Formula & Case & Method & Remark & Result \\
\hline
the reaction C2H2* → CHC* + H* on Al-terminated γ-TiAl(110) & - & r2SCAN+rVV10//rev-vdW-DF2 & the same calculation in rev-vdW-DF2 missed its lab check; the slab's lower magnetic state isn't used & activation energy (Ea) relative to the adsorbed reactant state 0.57 eV; Ea,app (from the gas-phase reactant) -2.28 eV \\
Hf(OtBu)4 adsorbed on hydroxylated anatase TiO2(001), with 4.7 terminal OH per nm² & associative (non-dissociative) adsorption at 0.39 nm⁻² & r2SCAN+rVV10 & the real surface's reconstruction is left out; at best metastable, as a reacted form is lower in r2SCAN+rVV10 & distortion energy of the surface on adsorption 0.22 eV; molecular deformation energy on adsorption 0.24 eV; interaction energy of the deformed adsorbate and surface -1.90 eV; adsorption energy contribution from nonlocal vdW correlation -0.81 eV \\
barium-doped Hf0.5Zr0.5O2, antipolar orthorhombic phase (Pbca), 9.38% of cation sites doped, 4.69% of oxygen sites vacant as compensation & zero stress, one Zr15Hf14Ba3O61 special quasirandom structure (SQS) & HSE06 on r2SCAN+rVV10 geometries & not checked against measurements & theoretical band gap (counting any defect levels) 5.2 eV \\
P42/nmc-phase Hf0.5Zr0.5O2 whose cation sites are 12.5% Nd and whose O sites are 3.12% vacant, the vacancies compensating the dopant & zero stress, one Hf14Zr14Nd4O62 special quasirandom structure (SQS) & r2SCAN+rVV10 & not checked against measurements & shortest lattice parameter of the pseudocubic cell 5.133 Å; bpc (apc ≤ bpc ≤ cpc) 5.136 Å; longest pseudocubic lattice parameter 5.174 Å \\
α-cristobalite SiO2(101) with 4.9 ≡Si-OH per nm² (one OH per surface Si bearing it) & etch step (*NH)3SiF + H2O(g) → (*NH)2SiF(OH) + *NH2 (H2O breaking the Si-N back bond; NH in place of three of the site's O neighbours), surface unit cell of 1.63 nm² & RPBE//r2SCAN+rVV10 & not checked against measurements & E_ads of the reactant prior to reaction (more negative = stronger binding) -0.37 eV; reaction energy ΔEr from the isolated reactants to the product 0.62 eV; reaction energy from the separated reactants to the product, at the best site found -0.05 eV \\
the aqueous oxidation of the Ge-Si bond of GeHF2-SiH3 (a cluster model of SiGe) by H2O2 & 3 further explicit waters, etchant at 1 mol/L, multistep oxidation & ωB97M-V/C-PCM//B3LYP-D4 & this method missed its lab check; ωB97M-V's barriers for Ge and SiGe are far above those from measured etch rates & Gibbs free energy barrier at 25 °C (largest rise from the reactants or any preceding minimum) 83.7 kJ mol⁻¹; log10(k_Eyring/s⁻¹) per bond at 25 °C with 1 mol/L etchant -1.9 \\
the gas-phase dissociative ionization e⁻ + Cu(acac)(PF3) → Cu(PF3)⁺ + acac + 2 e⁻ & acac: acetylacetonato & PBE0-D3(BJ)//ωB97X-D3(BJ) & not checked against measurements & thermodynamic threshold (T = 0 K) 10.88 eV \\
alpha-gallium nitride & substitutional Ba on the Ga site (BaGa), charge state -1 & r2SCAN meta-GGA & - & smallest eigenvalue of the on-site force-constant matrix of Ba 14.2 eV/Å²; middle eigenvalue of the on-site force-constant matrix of Ba 14.2 eV/Å²; on-site force constant of Ba along the stiffest direction 15.1 eV/Å² \\
Mo (110), bare & reaction MoO2Cl2 → MoOCl2* + O* at a full inhibitor layer of N,N-dimethylaniline (bound by PhNMe2 → C8H10N* + ½ H2; 2.0 per nm²), 1.54 nm² periodic slab, gas held at 10 Pa & transition-state theory on rev-vdW-DF2//r2SCAN+rVV10 & not checked against measurements; an unconfirmed saddle; with estimated vibrations & Arrhenius activation energy at 400 °C, relative to the adsorbed state 0.61 eV; log10 of the rate constant from the adsorbed state in s⁻¹ at 400 °C 8.7; base-10 logarithm of the reverse rate coefficient in s⁻¹ at 400 °C 12.2; log₁₀ of the forward reaction rate per surface site (s⁻¹) at 400 °C, back reaction ignored 4.2 \\
W (110), bare & reaction SiMe2(NMe2)2 → SiMe2(NMe2)* + NMe2* (SiMe2(NMe2)2 = bis(dimethylamino)dimethylsilane), 1.13 nm² surface unit cell & r2SCAN+rVV10 & crowded by its periodic images & dTS(Si–N) of the bond cleaved in the reaction 2.40 Å; lower bound on ν_imag of the transition state 85 1/cm \\
gaseous RuBr2(CO) & name: dibromo(carbonyl)ruthenium & PBE0-D3(BJ)//ωB97X-D3(BJ) & not checked against measurements & vertical ionization potential 9.06 eV; EA_vert 2.96 eV; adiabatic electron affinity (EA_a) 3.11 eV; VDE (anion) 3.20 eV \\
Ge–Si bond cleavage in GeH(SiH3)F-SiH3 (a cluster model of SiGe) by OH⁻ in aqueous solution & 3 added explicit waters, c(etchant) = 1 mol/L, along the associative path & PBE0-D3(BJ)/SMD//B3LYP-D4 & this method missed its lab check; rough, as its top isn't a saddle; a lower path may exist; ωB97M-V's barriers for Ge and SiGe are far above those from measured etch rates & Gibbs free energy barrier at 25 °C (largest rise from the reactants or any preceding minimum) 158.4 kJ mol⁻¹; log10(k_Eyring/s⁻¹) per bond at 25 °C with 1 mol/L etchant -15.0 \\
surface step AlH(CH3)2* + CuCl* → AlH(CH3)2Cl* + Cu* on the aluminum-terminated (001) face of θ-CuAl2 & - & rev-vdW-DF2 & this method puts whole depositions too far uphill; an adsorbate has partly split; the surface itself rearranges & reaction energy E_rxn, non-interacting separate adsorbates -0.09 eV \\
RhCl adsorbed on Rh(111) precovered with 2.0 CN per nm² & 1.01 nm² cell & rev-vdW-DF2 & - & shortest Rh(adsorbate)–Rh(surface) bond length 2.63 Å; d_min(Cl–Rh), adsorbate Cl to surface Rh 2.37 Å; length of the Rh–Cl bond in the adsorbed state 2.43 Å \\
reaction SiH4* → SiH3* + H* on Si-terminated CoSi2(111) precovered with 3.6 CO per nm² & 1.12 nm² surface supercell & optB88-vdW//rev-vdW-DF2 & the same calculation in rev-vdW-DF2 missed its lab check on clean surfaces' barriers; the clean surface's value is doubtful & ΔΔE_TS (covered − clean, each vs. gas phase) 0.67 eV \\
Pca2_1 Hf0.5Zr0.5O2:(Y,Gd) with 6.25% Y and 6.25% Gd on the cation sublattice and 3.12% charge-compensating V_O on the O sublattice & zero stress, one Hf14Zr14Y2Gd2O62 special quasirandom structure (SQS) & r2SCAN+rVV10 & - & average Z*_Born(Y) 3.97 e; average Z*_Born(Hf) 5.16 e; average Z*_Born(Zr) 5.27 e; average Z*_Born(Gd) 3.99 e; average Z*_Born(O) -2.61 e \\